Computed values

With SevenNet-l3i5 (machine-learned potential), we obtain for intermetallic Fe₃Ni (P2/m) (under uniaxial strain of +1% in the [100] direction) a mean atomic volume of 12 Å³ per atom. Calculations on In3AlN3Sb (Pm) (on the lattice of Ga3AlN3Sb) with optB88-vdW yield a calculated energy gap of 0.0 eV. With DFT (r2SCAN), we obtain for Cd₃O₈Si₂Sn (C2/m) (fixed Mg₃SnSi₂O₈ cell) a lowest photon energy hν with α ≥ 10 μm⁻¹ of 2.124 eV, a R at 589 nm of 20.35 %, a n at 589 nm of 2.562, an imaginary refractive index (589 nm) of 0.421, a n at 193 nm of 2.011 and an imaginary refractive index (193 nm) of 0.511. With DFT (PBEsol), we obtain for intermetallic MnFe₃PdNi₅ (Pmm2) an a-axis length of 2.529 angstrom, a unit-cell parameter b of 3.492 angstrom, a unit cell dimension c of 12.74 angstrom, a crystallographic density Dx of 9.181 g/cm^3 and a mean NN distance of 2.468 angstrom. With DFT (r2SCAN), we obtain for Pb2ZnSSe2 (I4mm) a mean atomic volume of 26 Å³ per atom. Calculations on Rb₂S₄SeTe (P1) (under uniaxial strain of +1.2% in the [001] direction) with r2SCAN+D3(BJ)-ATM yield a calculated energy gap of 1.5 eV. With BLYP, we obtain for AlNO₈SiY₄ (P2₁/c) (remark: doubtful: it includes the strain energy of another functional's geometry) an E_form of -3.5 eV/atom. With DFT (r2SCAN), we obtain for HfSn3S8 (P3m1) an orientationally averaged effective hole mass (harmonic average) of 1.278 m₀. Calculations on AsCd₂CsRbSb (P1) with DFT (r2SCAN) yield a calculated energy gap of 0.2 eV. With RS-DDH, we obtain for bismuth gallium chloride (BiGaCl₆) (R3̄) a calculated energy gap of 4.0 eV. Calculations on Ge₂N₄Si (I4̄2d) with DFT (r2SCAN) yield a median ħω of optical transitions of 9.356 eV. Calculations on In₄S₃Te (C2/m) (ordering with Cm symmetry, 50% of pairs unlike) with DFT (r2SCAN) yield an E_form of -0.6 eV/atom.